According to LAK on r2SCAN geometries, an O atom (neighbours Zn at 1.95 Å (which has 4 O), Zn at 1.98 Å (4 O), Zn at 1.98 Å (4 O), In at 2.24 Å (4 O); 3.75 Å from the defect) at an O vacancy (charge +1; the missing O was bonded to 2 In and 1 Ga; nearest metals In at 2.1 Å, Ga at 2.5 Å, In at 2.6 Å, Zn at 3.1 Å and In at 4.0 Å) in amorphous oxide with a metal composition of In:Ga:Zn = 1:1:2 (remark: not checked against measurements; a learned potential made the glass; this form is never the stable one in HSE06) has a ¹⁷O isotropic hfcc of -66.6 MHz, a ¹⁷O hyperfine coupling A$_{xx}$ (smallest-magnitude principal value) of -53.8 MHz, a ¹⁷O hyperfine tensor eigenvalue of second-largest magnitude of -53.9 MHz and a principal ¹⁷O HFCC (largest in magnitude) of -92.0 MHz. According to DFT (r2SCAN), Si$_\text{C}$ in tungsten semicarbide in #162 (lowest-energy inequivalent site) has a net Bader charge of silicon of 0.43 e, a μ(Si) of 0.0 Bohr magnetons, a V$_{rel}$ of 11.2 Å^3 and a closest Si-W contact of 2.28 Å. According to hybrid DFT (HSE06), Ta$_\text{Hf}$ in ordered Hf$_{0.5}$Zr$_{0.5}$O$_2$ in #7 (ordered alloy, lowest-energy configuration for each charge state) (remark: the supercell may bias an open shell's anisotropy; not checked against measurements) has a ΔE^f (q = 0, hydrostatic, ΔV/V$_0$ = -1.5%) of -34 meV, a ΔE^f (q = 0, hydrostatic, ΔV/V$_0$ = +1.5%) of 34 meV, an E$_{form}$(ε$_{biax}$ = -2%) − E$_{form}$(ε$_{biax}$ = 0), (001) plane, q = 0 of -93 meV, an E$_{form}$(ε$_{biax}$ = +2%) − E$_{form}$(ε$_{biax}$ = 0), (001) plane, q = 0 of 66 meV, a ΔE$_f$ (q = 0) at -1% strain under uniaxial stress along [100] of -20 meV and a ΔE$_f$ (q = 0) at +1% strain under uniaxial stress along [100] of 17 meV. According to DFT (r2SCAN), Li$_\text{W}$ in tungsten carbide in #187 (rich conditions defined by equilibrium with the elemental solids or by vacancy formation energies falling to zero, other intermetallic or compound phases disregarded) (remark: not checked against measurements) has a heat of solution of bulk lithium at the W-rich limit of 4.27 eV and a heat of solution of bulk lithium at the C-rich limit of 3.81 eV. According to DFT (r2SCAN), an O atom (bonded to 4 In; 3.92 Å from the defect) at interstitial H (charge -1; as H on metal; nearest metals In at 1.8 Å, In at 1.8 Å, In at 3.2 Å, In at 3.3 Å and In at 3.5 Å) in amorphous oxide with a metal composition of In:Ga:Zn = 10:1:1 (remark: not checked against measurements; a learned potential made the glass; usually not the lowest form at this charge; includes a lasting rearrangement of the glass; without the cell's charged background, about 0.2 eV higher per unit of positive charge; with the core hole its sign may differ) has an initial-state O 1s binding energy relative to the average for oxygen in the defect-free film of 0.53 eV and an initial-state oxygen 1s core-electron binding energy minus that of the same atom without the defect of 0.09 eV. At the DFT (r2SCAN) level, an O atom (bonded to 1 In, 1 Ga and 1 Zn; 3.44 Å from the defect) at an O vacancy holding one H (charge +1; as H on metal; the missing O was bonded to 1 Ga and 3 Zn; nearest metals Ga at 1.7 Å, Zn at 1.9 Å, Zn at 2.5 Å, Zn at 2.6 Å and Zn at 3.2 Å) in amorphous oxide with a metal composition of In:Ga:Zn = 1:1:4 (remark: not checked against measurements; a learned potential made the glass; includes a lasting rearrangement of the glass; without the cell's charged background, about 0.2 eV higher per unit of positive charge; with the core hole its sign may differ) shows an initial-state O 1s binding energy relative to the average for oxygen in the defect-free film of -0.55 eV and an initial-state oxygen 1s core-electron binding energy minus that of the same atom without the defect of -0.17 eV. According to LAK on r2SCAN geometries, β-Ga2O3 (C2/m) with S on 2.78% of the O sites (1.6×10²¹ cm⁻³) (periodic array of neutral dopants, site beside 3 Ga (1 of them tetrahedral), at the undoped r2SCAN lattice, no spin-orbit coupling) (remark: not checked against measurements; the valence band edge is ill-defined) has a calculated mean energy of the S p level in the gap (above the valence band edge) of 0.32 eV, a calculated bottom of the S p level in the gap (above the valence band edge) of 0.14 eV, a calculated top of the S p level in the gap (above the valence band edge) of 0.43 eV, a S p gap-state occupancy of 100 % and a share on S of the S p level in the gap of 31 %. According to DFT (r2SCAN), the V_O+H complex in a-InGaO with In:Ga = 1:1 (charge -1, H coordinated by 2 In (1.84 Å, 1.99 Å), nearest-neighbour O of H at 2.46 Å) (remark: a learned potential made the glass; this method's wavenumbers just missed their lab check) has a harmonic ν$_{max}$ of H of 1492 1/cm and a q$_{Bader}$(H) of -0.47 e. At the rev-vdW-DF2 level, Ti(N(CH3)2)4 adsorbed on Si-terminated C54-TiSi2(111) (remark: this method missed its lab check) shows an adsorption energy ΔE$_{ads}$ (exothermic negative) of -1.86 eV and an E$_f$ (vs. Ti(s), CH$_4$(g), NH$_3$(g), H$_2$(g)) of 3.95 eV. According to harmonic transition-state theory on r2SCAN+rVV10//rev-vdW-DF2, the reaction SiHBr* → SiH* + Br* on Si-terminated NbSi2(10-12) (remark: the same calculation in rev-vdW-DF2 missed its lab check on barriers; an earlier saddle may be higher) has a log10 of the forward rate constant in s⁻¹ at 200 °C of 8.0, a log10 of the forward rate constant in s⁻¹ at 300 °C of 8.8, a log10 of the forward rate constant in s⁻¹ at 400 °C of 9.4 and a 300 °C reverse rate constant per site at unit coverages, log10(k/s⁻¹) of 3.0. According to LAK on r2SCAN geometries, an O atom (bonded to 3 In and 2 Ga; 2.80 Å from the defect) at an O vacancy holding one H (charge -1; as H on metal; the missing O was bonded to 2 In, 1 Ga and 1 Zn; nearest metals In at 2.1 Å, Ga at 2.1 Å, Zn at 2.2 Å, In at 2.3 Å and Zn at 3.3 Å) in amorphous form of InGaZnO$_4$ (remark: such values missed their lab check; a learned potential made the glass; it may ionize in a larger cell; metals trap two of the electrons, and in HSE06 such forms are almost never as stable as charge +1) has a ¹⁷O NMR quadrupolar coupling parameter C_Q of -2.65 MHz. According to r2SCAN + one-dimensional multiphonon theory with HSE06 coupling, Co$_\text{Zr}$ in monoclinic zirconium dioxide (total magnetization (μB): 4 for q = -1, 3 for q = -2) (remark: from an extrapolated curve; other routes probably dominate; such values missed their lab check badly, and real capture can be far faster) has an electron capture cross-section σ$_n$ at 300 K via direct multiphonon emission, defect charge q = -1 before capture of 2.1e-23 cm². According to ωB97M-V//ωB97X-D3(BJ), the gas-phase dissociative electron attachment e⁻ + Zn(allyl) → Zn + allyl⁻ (remark: not checked against measurements) has a thermochemical reaction threshold ΔE(0 K) of -0.46 eV. According to HSE06 (partly with r2SCAN force constants) + T-matrix and Boltzmann transport, Ir$_\text{C}$ in 4H-silicon carbide (4H polytype, quasicubic carbon site, +1 charge state, defect density 1 × 10²⁰ cm⁻³, without phonon-electron scattering, orientational average) (remark: the same calculation in r2SCAN missed its lab check on dopants that give free carriers; the defect's scattering is probably a little low; from a small supercell, whose images affect the defect strongly) has a phonon thermal conductivity at 300 K with defect-induced force-constant changes but no mass difference of 245 W/(m K). At the one-shot HSE06 on r2SCAN+rVV10 orbitals and geometries level, the 10-cation-layer free-standing (11$\bar{2}$0) slab of hexagonal wurtzite ZnO (P63mc) (each surface carrying 4 added H$_2$O per 29 Å²) (remark: not checked against measurements) shows a relative energy (bulk P63mc wurtzite plus free H$_2$O at 0 K set to zero) of -104.6 meV per cation. At the transition-state theory with Eckart tunneling on PBE0-D3(BJ)//ωB97X-D3(BJ) level, the gas-phase reaction Si(CH3)3(N(CH3)2) + Si(O)(OSiH3)3 → Si(CH2)(CH3)2(N(CH3)2) + Si(OH)(OSiH3)3 (second reactant: a molecular model of a non-bridging oxygen, which is an Si-O radical; surface modeled: silica) (remark: not checked against measurements; overstated, as the saddle lies below the reactants) shows a log10 rate constant (cm3 molecule-1 s-1, 100 °C, high-P limit) of -13.4, a log10 rate constant (cm3 molecule-1 s-1, 200 °C, high-P limit) of -14.4, a log10 rate constant (cm3 molecule-1 s-1, 300 °C, high-P limit) of -14.9 and a log10 rate constant (cm3 molecule-1 s-1, 400 °C, high-P limit) of -15.3.